DFT results

Q: What does HSE06-D3(BJ)//r2SCAN+rVV10 give for the etch step F2(g) → F (on a further Si) + F (on the site's neighbour Si), with the surface's P-Si and Si-Si parted (the first reaction of F2 near the Si-Si back bond of (*Si)2(*SiF)SiF; doped with P; P in place of a subsurface Si, two bonds from the site) on F-Si(100) surface (2×1, 1 F on each dimer atom) (simulation box with 1.18 nm² in-plane area) (remark: for very heavy doping, and the dopant's effect is uncertain by about 0.1 eV; its k-points omit Γ, so the gap may be too wide)?
A: The calculated electronic gap of the thin slab model with surface-bound products, counting surface states is 1.47 eV.

Q: What does r2SCAN+rVV10 give for the reaction O-H* + (O)2Zr(NMe2)2* → (O)3Zr(NMe2)* + HNMe2 (later ligand exchange; following O-H* + Zr(NMe2)4 → O-Zr(NMe2)3* + HNMe2 and then O-H* + O-Zr(NMe2)3* → (O)2Zr(NMe2)2* + HNMe2; the grafted Zr is bonded to three O of the surface) on monoclinic HfO2(001) bearing 7.6 bridging OH per nm² (hydroxylated) (simulation box cross-sectional area: 1.06 nm2) (remark: may be largely strain)?
A: The calculated band gap of the thin slab after the reaction step (surface states included, any gas-phase product removed) is 2.93 eV.

Q: What does HSE06-D3(BJ)//r2SCAN+rVV10 give for the reaction GaCH3(g) → GaCH3* (adsorption of a growth species) on clean AlAs(001)-c(4×4)β (simulation box cross-sectional area: 1.28 nm2) (remark: a bond of the slab itself opens; its k-points omit Γ, so the gap may be too wide)?
A: The calculated HOMO–LUMO gap of the slab, surface states included, before adsorption is 1.64 eV, the energy of the highest occupied slab level before adsorption, vacuum-referenced is -5.56 eV, the LUMO of the slab before adsorption vs. vacuum is -3.92 eV, the calculated Eg,slab after molecular adsorption is 1.18 eV, the E_HOMO − E_vac of the slab with the molecule adsorbed is -5.09 eV and the E_LUMO − E_vac of the slab with the molecule adsorbed is -3.91 eV.

Q: What does HSE06-D3(BJ)//r2SCAN+rVV10 give for the etch step ClF3(g) → ClF2 (on 2 N) + F (on 1 Si), with the surface's N-Si and N-Si parted (ClF3 breaking its Cl-F bond) on clean β-Si3N4(10-10) surface (simulation box with 1.32 nm² in-plane area)?
A: The calculated energy gap Eg of the thin slab with its surface states prior to the reaction is 2.74 eV, the highest occupied level of the slab relative to the vacuum level before reaction is -5.70 eV, the vacuum-referenced lowest unoccupied eigenvalue of the slab prior to the step is -2.96 eV and the calculated electronic gap of the thin slab model with surface-bound products, counting surface states is 2.94 eV.

Task: estimate the HSE06-D3(BJ)//r2SCAN+rVV10 result for the reaction SiH2Cl2(g) + H* → SiH2Cl* + HCl(g) (exchange with a surface group; the molecule's Cl atom bonds to the surface group's H atom, and the rest of the molecule stays on the surface) at a surface N atom on AlN(000-1) under H coverage (3/4 of top-layer atoms capped by H, 1.00 nm² supercell) (remark: its k-points omit Γ, so the gap may be too wide).
Answer: calculated initial band gap Eg of the thin slab with its surface states 4.06 eV, highest occupied level of the slab relative to the vacuum level before the reaction -4.77 eV, lowest unoccupied eigenvalue of the slab prior to the step (E_vac = 0) -0.71 eV, calculated energy gap of the thin slab including surface states at the reaction's saddle point 4.82 eV, calculated band gap of the thin slab after the reaction step (surface states included, any gas-phase product removed) 4.45 eV and ε_HOMO of the product slab relative to the vacuum level after removal of any volatile product -5.34 eV

Q: What does HSE06-D3(BJ)//r2SCAN+rVV10 give for the reaction (O)2Sn(NMe2)2* + H2O → (O)2Sn(NMe2)(OH)* + HNMe2 (co-reactant's ligand exchange; following O-H* + Sn(NMe2)4 → O-Sn(NMe2)3* + HNMe2 and then O-H* + O-Sn(NMe2)3* → (O)2Sn(NMe2)2* + HNMe2; the grafted Sn is bonded to two O of the surface) on amorphous SiO2 with 4.1 × 10¹⁴ OH groups/cm² (simulation box cross-sectional area: 1.45 nm2) (remark: one patch of a glass that a learned potential made)?
A: The calculated initial band gap Eg of the thin slab with its surface states is 4.35 eV, the highest occupied level of the slab relative to the vacuum level before the reaction is -6.33 eV, the lowest unoccupied eigenvalue of the slab prior to the step (E_vac = 0) is -1.99 eV, the calculated energy gap of the thin slab including surface states at the reaction's saddle point is 3.95 eV, the calculated band gap of the thin slab after the reaction step (surface states included, any gas-phase product removed) is 4.20 eV and the ε_HOMO of the product slab relative to the vacuum level after removal of any volatile product is -6.48 eV.

Task: estimate the HSE06-D3(BJ)//r2SCAN+rVV10 result for the etch step *GaCl2 + Cl2(g) → *GaCl2-Cl + Cl (on 1 As), where Cl is shared with Ga (Cl2 splitting its Cl-Cl bond; once the site has reacted with 2 Cl2) on (110) face of GaAs with no preadsorbed species (simulation box with 1.35 nm² in-plane area) (remark: its k-points omit Γ, so the gap may be too wide; the molecule first splits at other atoms; the saddle covers only a later part of the step).
Answer: calculated E_gap (thin slab, incl. surface states, TS) 2.12 eV

Q: What does r2SCAN+rVV10 give for the etch step *Al + *OH + HI(g) → *Al-I + H2O(g) (HI turning OH into H2O) on α-Al2O3(0001) hydroxylated to 5.1 terminal OH and 5.1 bridging OH per nm² (simulation box with 1.37 nm² in-plane area)?
A: The calculated energy gap Eg of the thin slab with its surface states prior to the reaction is 5.72 eV and the calculated band gap Eg of the thin slab after reaction (surface states included, any gas-phase product removed) is 5.01 eV.